According to r²SCAN, Ca3CSe (space group No. 156) has an E_f of -0.92 eV atom⁻¹. According to r²SCAN, Ge (germanium) (space group No. 122) has a D_calc of 5.81 g/cc, a formation energy with respect to competing phases of 240 meV per atom and a cohesive energy of the solid of 3.64 eV atom⁻¹. When Ge (Fd-3m) is measured, the density is 5.33 g/cm³ (300 K, intrinsic) and the cohesive energy is 3.85 eV per atom (experimental). According to r²SCAN, AlHfVO6 (space group No. 11) has a volume per atom of 12.0 Å^3/atom. According to r²SCAN, Ca5GeP2 (space group No. 63) has a volume per atom of 25.9 Å^3/atom. At the HSEsol level, RbTaS3 (space group No. 186) shows a net magnetization of 0.00 Bohr magnetons per atom. According to r²SCAN, Sr4CuO5 (space group C2/m) has a volume per atom of 17.5 Å^3/atom. According to r2SCAN+U, Li10Fe6V(PO4)8 (space group No. 1) has a Li-induced volumetric strain with respect to the empty framework of 6.5 %, an average voltage for complete lithium deintercalation of 3.80 V, an average binding energy per Li atom of 3.80 eV, an energy of the fully Li-extracted structure relative to competing phases of 106 meV per atom and a theoretical gravimetric energy density (Li-ion cathode) of 838 Wh/kg. According to r²SCAN, TiTa3N6 (space group No. 12) has a net magnetization of 0.00 Bohr magnetons per atom. According to r²SCAN, the W3BC2 (21-30) surface (space group No. 187) has a specific surface energy of 2.96 J/m2. According to r2SCAN+rVV10, Ta2S5 (space group P21/m) has an E_f of -1.04 eV atom⁻¹. According to r²SCAN, Zn2Fe2Tc2O9 (space group P-3c1) has a net magnetization of 0.00 Bohr magnetons per atom. At the r²SCAN level, Ir2Zn3Sn5 (space group P21) shows a net magnetization of 0.00 Bohr magnetons per atom. According to r2SCAN+rVV10, Ni2InSb3 (space group No. 187) has a D_calc of 7.90 g/cc, a formation energy with respect to competing phases of 238 meV per atom, a cohesive energy of the solid of 3.49 eV atom⁻¹ and a DOS(E_F) of 0.62 per eV per atom. At the G0W0 from r2SCAN level, chalcopyrite magnesium silicon nitride (space group No. 122) shows a calculated lowest direct G₀W₀ quasiparticle gap including SOC of 5.76 eV and a calculated G0W0+SOC direct–fundamental gap difference of 0.23 eV. At the HSE level, CaLaFeO4 (space group No. 129) shows a calculated bandgap energy of 3.78 eV. According to r2SCAN+U, Ag2Fe2ZrO5 (space group P63/mmc) (remark: the magnetic order is undecided) has a maximum on-site magnetic moment of 3.72 Bohr magnetons, a magnetisation μ_0M of 0.00 T, a spin polarization ratio at the Fermi energy (absolute value) of 0.00 % and an E(lowest non-FM order) − E(FM) of -39 meV per magnetic atom. According to r²SCAN, AlNb3O6 (space group No. 148) has an E_f of -2.71 eV atom⁻¹. At the r²SCAN level, V5Ru2Pt3 (space group P2/m) shows a D_calc of 12.38 g/cc, a formation energy with respect to competing phases of 41 meV per atom, a cohesive energy of the solid of 5.80 eV atom⁻¹ and a DOS(E_F) of 0.55 per eV per atom. According to r²SCAN, the (211) surface of ZrFe4Si2 (space group Pnnm) has an E_vac − E_F of 4.30 eV. According to r²SCAN, ZrNbAl (space group Pmmm) (no spin) has a D_calc of 6.23 g/cc, a cohesive energy of the solid of 5.61 eV atom⁻¹ and a DOS(E_F) of 0.629 per eV per atom. At the r2SCAN+U level, NaMg2Cr2F14 (space group No. 12) shows a shear modulus μ of 20 GPa and a Young's modulus E of 50 GPa. According to r²SCAN, ErCrCoSi2 (space group No. 123) (remark: 4f moments left out) has a net magnetization of 0.00 Bohr magnetons per atom. At the HSE06+D3 level, Sc2GeSb2S8 (space group No. 12) shows a volume per atom of 23.2 Å^3/atom. At the r2SCAN+U+rVV10 level, Nb2VO7 (space group No. 4) shows an E_f of -2.80 eV atom⁻¹. According to r²SCAN, Cr7Ge (space group Pm-3) has an E_f of 0.21 eV atom⁻¹. At the r²SCAN level, MnCoGa (space group No. 119) shows a maximum on-site magnetic moment of 3.47 Bohr magnetons, a magnetisation μ_0M of 0.00 T, a spin polarization ratio at the Fermi energy (absolute value) of 0.00 % and an E(lowest non-FM order) − E(FM) of -185.1 meV per magnetic atom. At the r²SCAN level, Ta3Ru4 (space group No. 148) shows a net magnetization of 0.00 Bohr magnetons per atom. According to r²SCAN, Ag3InGeO5 (space group No. 63) has a volume per atom of 13.6 Å^3/atom. According to r²SCAN, CrNi2Ga2 (space group No. 129) has a D_calc of 8.44 g/cc, a formation energy with respect to competing phases of 40 meV per atom, a cohesive energy of the solid of 3.98 eV atom⁻¹ and a DOS(E_F) of 0.37 per eV per atom. According to r2SCAN+rVV10, ZnAlPO (space group No. 1) has an E_f of -1.50 eV atom⁻¹. At the r2SCAN+rVV10 level, Bi2PN (space group P1) shows a D_calc of 7.86 g/cc, a formation energy with respect to competing phases of 69 meV per atom, a cohesive energy of the solid of 3.48 eV atom⁻¹ and a DOS(E_F) of 0.06 per eV per atom. At the r2SCAN+rVV10 level, orthorhombic Pb3O4 (space group Pbam) shows an incompressibility of 38 GPa.